First-principles data

formula & system & theory & remark & min E_seg vs. substitutional solute in bulk Cu (E_seg < 0: segregation favored) [eV] \\
\hline
Pt at the Σ5 (310)[001] symmetric tilt grain boundary in fcc Cu & one solute atom per 0.81 nm² & DFT-PBEsol & the same calculation in r2SCAN missed its lab check & -0.38 \\